Calculations on CsCl-type iron monosilicide (biaxially strained by +1.5% in the (111) plane) with r²SCAN+rVV10 (remark: doubtful: the k-mesh, or the interpolation on it, may be too coarse) yield a density of states within about 0.2 eV of the Fermi level of 0.262 states/eV per atom and a mean Fermi velocity of 1.460 10⁵ m/s.
Calculations on SnIn6Sr2 (P-3m1) with WC (remark: doubtful) yield a density of states within about 0.2 eV of the Fermi level of 0.476 states/eV per atom.
Calculations on Pd2CuPb (Pmmn) with PET-OMat-S (machine-learned potential) yield an energy of formation of -0.1 eV/atom.
Calculations on BaCaBiF (P4/nmm) with GGA-PBEsol (remark: doubtful) yield a hole mass (harmonic mean over directions) of 0.693 m_e.
Calculations on Hf3Ni3Ge2Si (P-62m) (+2.4% biaxial strain in the (10-10) plane) with vdW-DF-cx yield a density of states within about 0.2 eV of the Fermi level of 0.513 states/eV per atom.
With HSE12s, we obtain for hexagonal uranium(V,VI) oxide (remark: doubtful: it includes the strain energy of another functional's geometry) an energy relative to the Cmmm structure of 74.55 meV/atom.
With HSE, we obtain for Sn4InNi2Au (P-3m1) (biaxially strained by -1% in the (11-20) plane) a density of states within about 0.2 eV of the Fermi level of 0.349 states/eV per atom, an energy relative to the unstrained cell of 2.289 meV/atom and a mean in-plane stress, positive in tension of -1.734 GPa.
With HSEsol, we obtain for WTeO6 (P-3) a median energy of the optical transitions of 6.275 eV.
With HSE, we obtain for mu-Ni7Nb6 a density of states within about 0.4 eV of the Fermi level of 0.817 states/eV per atom.
With DFT-LDA, we obtain for Al2Cr4SiC (P-6m2) a computed band gap of 0.0 eV.
With HSE, we obtain for GaZn2AgO4 (I-42m) a volume of 13 Å³/atom.
Calculations on In5CuPd4 (P3m1) (biaxially strained by -2% in the (0001) plane) with r²SCAN yield a strain normal to the (0001) plane of 2.341 %.
With BEEF-vdW, we obtain for GaTlSeTe (P-6m2) a volume of 34 Å³/atom.
With r²SCAN, we obtain for Al8PAs3Sb4 (C2) a lattice constant a of 8.354 Å, a lattice constant b of 11.75 Å, a lattice constant c of 8.359 Å, a density of 3.881 g/cm³, a mean distance to the nearest neighbour of 2.495 Å and a β of the conventional cell of 90.00 °.
With r²SCAN-L, we obtain for Zn2PbCs2S4 (C2/m) (biaxially strained by +0.8% in the (001) plane) a mean electron mass of 0.53 m_e.
With PBE0, we obtain for chalcopyrite silver indium diselenide (I-42d) a computed smallest direct gap of 1.569 eV. Experimentally, AgInSe2 (I-42d) has a band gap of 1.18 eV.